First-principles data

[HISS] Mn₂Sc₂CSi₂ (space group I4/mmm): near-Fermi-level density of states (DOS, window half-width ≈ 0.4 eV) = 0.323 states/eV per atom, near-E_F spin polarization = 63.29 %, maximum atom-resolved spin moment = 1.816 Bohr magnetons
[HSE] GaAu₂BaSi (space group Cmme): near-Fermi-level density of states (DOS, window half-width ≈ 0.4 eV) = 0.417 states/eV per atom
[WC] Ni₃RuTi₄Si₄ (space group Pm), neutral antisite Ru on the Ti sublattice (Ru_Ti) (site 1 of 4), 24-atom cell: near-Fermi-level density of states (DOS, window half-width ≈ 0.4 eV) = 0.679 states/eV per atom
[r2SCAN+rVV10] Mo₄WNb₂ (space group R3m), Cr incorporated on the Mo sublattice (Cr_Mo) (next to 4 Mo and 4 Nb), 1 in 16: near-Fermi-level density of states (DOS, window half-width ≈ 0.4 eV) = 0.492 states/eV per atom
[GGA-PBEsol] NiCo₆Ti₅ (space group C2/m), neutral Co vacancy defect (Vac_Co) (next to 5 Co, 2 Ni and 6 Ti), 24-atom cell: near-Fermi-level density of states (DOS, window half-width ≈ 0.4 eV) = 0.811 states/eV per atom
[OFR2] Rh₂MgSi (space group P4/mmm), neutral Mg vacancy defect (Vac_Mg), 32-atom cell: near-Fermi-level density of states (DOS, window half-width ≈ 0.4 eV) = 0.319 states/eV per atom
[vdW-DF3-opt1] Cu₂SiSe₄ (space group I4̄2m), neutral Cu vacancy defect (Vac_Cu), 35-atom cell: near-Fermi-level density of states (DOS, window half-width ≈ 0.4 eV) = 0.731 states/eV per atom
[GGA-PBEsol] Sn₄GeSi₃ (space group R3m), Al incorporated on the Sn sublattice (Al_Sn) (site 1 of 4), 1 in 16: near-Fermi-level density of states (DOS, window half-width ≈ 0.4 eV) = 0.202 states/eV per atom
[GGA-PBEsol] PtIr₂ (space group Cmcm), Co incorporated on the Pt sublattice (Co_Pt), 1 in 12: near-Fermi-level density of states (DOS, window half-width ≈ 0.4 eV) = 1.154 states/eV per atom, near-E_F spin polarization = 0.67 %, maximum atom-resolved spin moment = 1.451 Bohr magnetons
[rev-vdW-DF2] MoLaN₂ (space group P4/mmm): near-Fermi-level density of states (DOS, window half-width ≈ 0.4 eV) = 0.334 states/eV per atom
[LDA] RhTaP (space group P31m) (remark: doubtful: the average over energy may be far from the value at the Fermi level itself, and can even change the other way): near-Fermi-level density of states (DOS, window half-width ≈ 0.4 eV) = 0.532 states/eV per atom
[BLYP] IrAl3 (space group P63/mmc), Hf substituting for Ir, 25% Hf: near-Fermi-level density of states (DOS, window half-width ≈ 0.4 eV) = 0.277 states/eV per atom
[r2SCAN+rVV10] W₃SnSe₈ (space group P3̄m1): near-Fermi-level density of states (DOS, window half-width ≈ 0.4 eV) = 0.515 states/eV per atom
[AM05] AuCu5 (space group P-62m): near-Fermi-level density of states (DOS, window half-width ≈ 0.4 eV) = 0.312 states/eV per atom
[HISS] Y6ZnTe3S2 (space group C2/m), neutral Te interstitial, 36-atom cell (remark: doubtful: a label or description may not fit the structure that was computed): near-Fermi-level density of states (DOS, window half-width ≈ 0.4 eV) = 0.351 states/eV per atom
[HSE03] Ga₃AgBa₂ (space group Fmmm): near-Fermi-level density of states (DOS, window half-width ≈ 0.4 eV) = 0.603 states/eV per atom
[HSE] Sn₃PdSr (space group I4mm): near-Fermi-level density of states (DOS, window half-width ≈ 0.4 eV) = 0.279 states/eV per atom
[HSE] BiCoLa₂Ca (space group P4/mmm), neutral La vacancy defect (Vac_La), 30-atom cell: near-Fermi-level density of states (DOS, window half-width ≈ 0.4 eV) = 0.462 states/eV per atom
[vdW-DF2] Sc2Fe3RuC2P2 (space group Cm): near-Fermi-level density of states (DOS, window half-width ≈ 0.4 eV) = 0.558 states/eV per atom
[r²SCAN] Rh₄ZrLa₂Sb₃ (space group P4̄m2), neutral Rh vacancy defect (Vac_Rh) (site 1 of 3), 30-atom cell: near-Fermi-level density of states (DOS, window half-width ≈ 0.4 eV) = 0.676 states/eV per atom
[GGA-PBEsol] NiPd₆Ti (space group P4/mmm): near-Fermi-level density of states (DOS, window half-width ≈ 0.4 eV) = 1.304 states/eV per atom
[BEEF-vdW] GaPtZr₄ (space group I422), Y incorporated on the Zr sublattice (Y_Zr), 1 in 16: near-Fermi-level density of states (DOS, window half-width ≈ 0.4 eV) = 1.148 states/eV per atom
[optPBE-vdW] Al₄CuNi₃ (space group Pmmm), Co incorporated on the Cu sublattice (Co_Cu), 1 in 4: near-Fermi-level density of states (DOS, window half-width ≈ 0.4 eV) = 0.395 states/eV per atom
[r²SCAN] NbMoCN (space group P-6m2): near-Fermi-level density of states (DOS, window half-width ≈ 0.4 eV) = 0.352 states/eV per atom